Computed values

| formula | space group | functional | mean energy of a set of vacancies [eV] |
|---|---|---|---|
| Sc6Pd7Ga16 | Fm-3m | r2SCAN | 0.40 |